Computed values

Crystal, Space group, Case, Functional, Remark, Base-10 logarithm of the number of vacancies per host atom needed to bind half of the hydrogen atoms at 100 °C, Base-10 logarithm of the number of vacancies per host atom needed to bind half of the hydrogen atoms at 400 °C, Base-10 logarithm of the number of vacancies per host atom needed to bind half of the hydrogen atoms at 800 °C
hafnium nitride (HfN), Fm3̄m, H bound to the Hf vacancy, r²SCAN, not checked against measurements, -3.8, -2.6, -2.1